Computed values

Crystal; Functional; Remark; Interface excess volume per area [Å]; Shortest tantalum-tantalum distance [Å]
the asymmetric 61.9° grain boundary (1 -5 5)/(-7 -1 1) (Σ17) in bcc Ta; DFT-r2SCAN; may depend on the cell's size; 0.17; 2.55